At the HSE06 level, nitrogen incorporated in place of oxygen in a low-density amorphous InGaZnO4 network (mass density 5.24 g/cm³) (per-site values, averaged) (remark: a learned potential made the glass; not checked against measurements, and a related check on crystals missed; a single hole may be bound too weakly) shows a transition level below conduction band (+1/0) of 1.31 eV, a transition level below conduction band (0/-1) of 0.83 eV, a transition level above valence band (+1/0) of 1.22 eV and a transition level above valence band (0/-1) of 1.70 eV.

According to DLPNO-CCSD(T)/CBS//B3LYP-D4 plus ωB97M-V/SMD solvation, H3O⁺-mediated hydrolysis of the Si–C bond of the SiC or SiCO model cluster Si(OH)3-CH2SiH3 in water (2 more waters included explicitly, 1 mol dm⁻³ etchant, proceeds dissociatively) (remark: this method missed its lab check; probably too high, as the hydronium must stay beside the bond) has a Gibbs energy barrier at 25 °C (largest rise from the reactants or any minimum reached first) of 155.7 kJ/mol and a log10 of the Eyring rate per bond in s⁻¹ (25 °C, 1 mol/L of etchant) of -14.5.

At the r2SCAN-D4//ωB97X-D3(BJ) level, the gas-phase ion-pair formation e⁻ + Ni(EtCp)2 → Ni(EtCp)⁺ + EtCp⁻ + e⁻ (remark: not checked against measurements; a ground state's spin is unsure) shows a thermochemical threshold energy at 0 K of 8.57 eV.

At the r2SCAN+rVV10 with PBEsol's Born charges and ε∞ level, TiO2 (rutile) ((110) film clamped to the lattice of SnO2, space group Ima2, the ideal rutile cell's axes a ≤ b, single domain at 0 K and fixed strain) (remark: this method missed its lab check; the cell is polar, so this may be a frozen ferroelectric's response; undoped rutile TiO2 comes out much too soft) shows a permittivity between fields of ±1 MV/cm (normal to the film) of 43.8, a polarization induced by 1 MV/cm (normal to the film) of 3.79 μC/cm² and an energy density stored at 1 MV/cm (normal to the film) of 1.89 J/cm³.

According to r2SCAN, interstitial F in amorphous In-Ga-Zn oxide (In:Ga:Zn = 4:1:1) (at a site where it rests at charge -1 as a fluoride ion, with F bonded to Zn at 2.01 Å, Zn at 2.15 Å, In at 2.26 Å, Fermi level at the conduction band minimum, against ½F2) (remark: a learned potential made the glass; not checked against measurements; one site in one model) has a formation energy (charge -1) of -3.12 eV.

At the optB88-vdW//r2SCAN+rVV10 level, the reaction [C6H4N3]* + MoCl5 → Cl* + [C6H4N3]MoCl4* at a full inhibitor layer of benzotriazole (bound by benzotriazole → C6H4N3* + ½ H2; 5.0 per nm²) on bare TiN(100) (1.78 nm² cell) (remark: not checked against measurements; a structure isn't fully relaxed; from a constrained structure, not a true saddle) shows a transition-state energy (relative to the separated reactants) of 5.45 eV.

According to optB88-vdW//rev-vdW-DF2, the bond scission of adsorbed CH3C(O)2CHC(CH2)O that gives CH3C(O)2CHC(CH)O* and H* on ruthenium (10-15) (remark: the same calculation in rev-vdW-DF2 missed its lab check) has an activation barrier from the adsorbed reactant of 1.21 eV.

At the PBEsol level, polar orthorhombic (Pca21) ZrO2 with Ce on 6.25% of the cation sites ((111) film at +3% biaxial strain, one quasi-random Zr30Ce2O64 cell, single domain, axis 1 the long one and 3 along the polarization as counted from fluorite) (remark: not checked against measurements) shows a piezoelectric constant d33,f of a clamped film (along its normal) of 2.75 pm/V.

At the RPBE//r2SCAN+rVV10 level, the reaction GeH3SiH3(g) → GeH2SiH3* + H* (dissociative adsorption) at two bonded surface atoms (bare Si and bare Si) on otherwise H-terminated Si(110) (computational cell spanning 1.25 nm^2) (remark: not checked against measurements) shows an adsorption energy before reaction (negative if bound) of 0.12 eV and a reaction energy (from the separated reactants to the product) of -1.70 eV.

According to r2SCAN+rVV10, a vdW stack of 5 WS2 monolayers ordered AbA/BcB/AbA/BcB/AbA from the bottom up (stacking sequence read from the bottom up, capital letters denote anions) has a lattice constant (fixed at the lone layer's) of 3.173 Å, an electrostatic potential step (vacuum above minus below) of 0.0 mV and an out-of-plane 2D polarization (positive upward) of 0.000 pC/m.

According to r2SCAN, the Σ5 (740)/(810)[001] asymmetric tilt grain boundary in fcc Al (remark: not checked against measurements) has a work of separation of 1.62 J/m².

At the HISS level, a Ca_Al center in AlN (net magnetization 2 μB (q = +1), 1 μB (q = 0)) (remark: such values missed their lab check) shows an emission width at 0 K (electron capture at charge +1) of 0.57 eV.

At the PBEsol + dilute-defect thermodynamics level, tetragonal Al3Zr [I4/mmm, #139] (tetragonal D0_23, Al excess of 0.2 at.%) (remark: the same calculation in r2SCAN missed its lab check on diffusion in compounds) shows an effective activation energy at 300 °C of diffusion by the Al vacancy, formation plus migration (along c) of 3.23 eV.

At the transition-state theory with Eckart tunneling on ωB97M-V//ωB97X-D3(BJ) level, the homogeneous gas reaction in which Ni(CO)3 oxidatively adds SiH2Cl2 to afford Ni(SiH2Cl)Cl(CO)3 (remark: this method missed its lab check on rates; may be far slower at low pressure) shows a log10 of the rate constant in cm³ molecule⁻¹ s⁻¹ (100 °C, high-pressure limit) of -29.9, a log10 of the rate constant in cm³ molecule⁻¹ s⁻¹ (200 °C, high-pressure limit) of -26.7, a log10 of the rate constant in cm³ molecule⁻¹ s⁻¹ (300 °C, high-pressure limit) of -24.6 and a log10 of the rate constant in cm³ molecule⁻¹ s⁻¹ (400 °C, high-pressure limit) of -23.1.

According to RPBE on r2SCAN geometries, Ta-site Ir in amorphous TaN (mean across local environments, one per site) (remark: not checked against measurements; a learned potential made the glass; some hops don't start from their lowest state; some hops differ from the host atom's; only 2 sites gave a value; sites were chosen for an easy hop of the host's atom) has a binding energy to a neighbouring Ta vacancy (positive if they attract) of -0.48 eV and an activation energy of the vacancy hop relative to Ta's own (barrier difference less binding) of -0.48 eV.

At the LDA level, w-ZnO:Ca with Ca at 25% of cation sites ((0001) film, equibiaxial strain -3%, one SQS realization, cell contents Zn36Ca12O48) (remark: not checked against measurements) shows a static permittivity perpendicular to c (at fixed strain) of 8.48 and a static permittivity along c (at fixed strain) of 9.34.